First-principles data

According to r²SCAN+rVV10, AgBi2Sr (P4/nmm, #129) has an atomic volume of 29.0 Å3/atom.

According to DFT (r2SCAN), Au2RhZn8 (C2/m, #12) has an atomic volume of 15.4 Å3/atom.